First-principles data

GdCuGe (No. 194) by r2SCAN meta-GGA (remark: the magnetic order is undecided) → total magnetic moment per atom 0.00 μB/atom